Computed values

1. Al$_3$In$_4$MgN$_{12}$SbSnZn$_2$ (space group P1): DFT (r2SCAN) D$_{calc}$ 5.80 g/cc, energy relative to competing phases 44 meV/atom, cohesive energy (E$_{coh}$) 4.18 eV per atom
2. BiKS$_2$ (space group C2/c): DFT-PBEsol D$_{calc}$ 4.51 g/cc, energy relative to competing phases 65 meV/atom